Tl<sub>3</sub>NbSe<sub>3</sub>S (R3m) was studied in r²SCAN+rVV10, where its selenium electric field gradient (V<sub>zz</sub>) equals -4.80 ×10²¹ V/m², its asymmetry parameter of the electric field gradient at Se equals 0.27, its sulfur electric field gradient (V<sub>zz</sub>) equals -2.98 ×10²¹ V/m², its asymmetry parameter of the electric field gradient at S equals 0.00, its magnitude of e²qQ/h at the S site equals 5.00 MHz and its highest S NQR frequency equals 2.50 MHz.